DFT results

ordered K₀.₅Li₀.₅ (Pm3̄m)
functional: PBE+rVV10L
remark: doubtful: it includes the strain energy of another functional's geometry
enthalpy of mixing ΔH_mix with respect to pure Im3̄m potassium and Im3̄m lithium: 166.6 meV per atom

thortveitite-type Y₂Si₂O₇
functional: HSE03
calculated lowest direct bandgap: 6.390 eV

Ba₂TiMnO₆ (P4/mmm)
functional: DFT (PBE)
remark: not the ground state; doubtful: it includes the strain energy of another functional's geometry
formation energy from the elements: -2.63 eV/atom

Zr₄AgCu (100) (C2/m), thickness t = 22.7 Å
functional: DFT (PBEsol)
surface energy γ: 2.32 J/m²

Co₄NiSi₁₀ (P1̄), Siᵢ[0] center, vs. pure elements, 30 atoms/cell
functional: DFT-LDA
remark: doubtful: it includes the strain energy of another functional's geometry
E_form: 1.90 eV

AgAlCl4 (C2/m), sheet, 2 layers
functional: PBE+D3(BJ)
cleavage energy: 0.22 J/m²

Ti2HfCN2 (P-3m1), Mo substituting for Ti, 1 in 8
functional: DFT (r2SCAN)
substitution energy: 2.36 eV

CoCu (P-6m2), (11-20) surface, 4.9 Å film
functional: DFT (r2SCAN)
electron work function: 4.44 eV

Hf3ZrN4 (P4/mmm), neutral Zr vacancy, 32-atom cell
functional: DFT (r2SCAN)
mean radial shift ⟨Δr⟩ of the defect's first neighbours (negative if inward): 0.046 Å
maximum host-atom displacement: 0.080 Å

Sb4Se3Te3, sheet
functional: DFT (r2SCAN)
calculated widest DOS gap near the Fermi level EF: 0.778 eV
calculated highest occupied to lowest unoccupied eigenvalue gap: 0.778 eV

MoAg (010) (P2₁/m), thickness t = 10.2 Å
functional: DFT (PBEsol)
average DOS within approximately ±0.2 eV of the Fermi level: 0.656 states/eV per atom

ordered InAs₀.₇₅Sb₀.₂₅ (P4̄3m)
functional: DFT (r2SCAN)
crystallographic density Dx: 5.544 g/cc
⟨dNN⟩: 2.682 Å
a-axis lattice constant: 6.226 Å
average distance d_avg from As to the 4 nearest atoms: 2.668 Å